Computed values

* hexagonal WSe2 (0001) deposited on trigonal MgBr2 (0001): r2SCAN+rVV10 with HSE06 band edges valence offset (film less substrate) 2.81 eV, conduction offset (film less substrate) -1.23 eV